Computed values

Compound; Space group; System; Theory; Remark; Result
wurtzite AlN; P63mc; Hf on Al's site next to Ti on Al's site, charge +1, spin 1/2, about Cs symmetry, nucleus: Al with 4 N at 1.88 to 1.93 Å, 2.99 Å from the atom with the most spin; PBEsol on HSE06 geometries; -; "quadrupole coupling constant CQ(²⁷Al) 4.24 MHz; N↑ − N↓ in the atom's Voronoi cell 0.011 electrons"
alpha-Al2O3; -; Zr–Ge complex (Zr_Al–Ge_Al), charge +1, spin 1/2, about C3 symmetry, nucleus: Al with 6 O at 1.83 to 1.98 Å, 3.41 Å from the atom with the most spin, mean of 3 alike; hybrid DFT (HSE06); this charge is never the stable one; "quadrupole coupling constant CQ(²⁷Al) 2.88 MHz; η_EFG 0.44; N↑ − N↓ in the atom's Voronoi cell 0.002 electrons; l = 1 component of the spin population in the atom's PAW sphere 0.001 electrons"